Ca4GeTeSe4 (I4/m); PET-OMat-S (machine-learned potential); formation energy -1.57 eV atom⁻¹
ordered Hf0.5Ti0.5TaO4 (P2/m); GGA-PBEsol (remark: doubtful); formation energy -3.04 eV atom⁻¹
potassium oxopentachloromolybdate(V) (K2MoOCl5) (I4mm); HSE; formation energy -1.66 eV atom⁻¹
Al2Ir3Mn (P4/mmm); LDA (remark: not the ground state; doubtful: it includes the strain energy of another functional's geometry); formation energy -0.56 eV atom⁻¹
Ge5Se5S (Cm); HSE (remark: doubtful: it includes the strain energy of another functional's geometry); formation energy -0.13 eV atom⁻¹
ordered In0.875Ga0.125Sb0.625As0.375 (P3m1); MACE-MPA-0+D3(BJ) (machine-learned potential); formation energy -0.07 eV atom⁻¹
C8H6N2O2Te4 (P-1); rVV10; formation energy -0.01 eV atom⁻¹
layered perovskite potassium tetrafluoronickelate(II); AM05 (remark: not the ground state); formation energy -2.34 eV atom⁻¹
strontium orthogermanate (Sr2GeO4) (P21/c); GGA-PBEsol; formation energy -2.62 eV atom⁻¹
IrTeBr (P3m1); r2SCAN+rVV10; formation energy -0.42 eV atom⁻¹
BiIn2 (Fm-3m); r²SCAN; formation energy 0.09 eV atom⁻¹
La3LuO (Pm-3m); r²SCAN; formation energy -1.24 eV atom⁻¹
FeCoAs (F-43m); RPA@PBEsol (remark: doubtful: it includes the strain energy of another functional's geometry); formation energy 0.05 eV atom⁻¹
Zn3S2Se (P-4m2); MACE-MPA-0 (machine-learned potential); formation energy -0.78 eV atom⁻¹
Ni3ZrSr2Sb4 (P-4m2); MACE-MPA-0 (machine-learned potential); formation energy -0.55 eV atom⁻¹
Ni3Nb (P63/mmc); SOGGA11; formation energy -0.27 eV atom⁻¹ [experiment: Ni3Nb (δ): formation enthalpy = -130 kJ/mol]
SrPtH4 (Immm); r2SCAN-L; formation energy -0.60 eV atom⁻¹
PbSn2Ti3Zr3 (P-62m); PET-OMat-S (machine-learned potential); formation energy -0.33 eV atom⁻¹
Ta2SrBa2O8 (R-3m); HSE; formation energy -3.07 eV atom⁻¹
ordered Hf0.5Ti2.5Si2 (P4/m); mBEEF; formation energy -0.71 eV atom⁻¹
C6Br4S4 (P21/c); PET-MAD-S 1.6+D3(BJ) (machine-learned potential); formation energy 0.19 eV atom⁻¹
SnFe5 (P4/mmm); MS1; formation energy 0.08 eV atom⁻¹
InNiSr (Pnma); r²SCAN; formation energy -0.25 eV atom⁻¹
PtCo2Fe4Mn (I4/mmm); HSE (remark: doubtful: it includes the strain energy of another functional's geometry); formation energy -0.22 eV atom⁻¹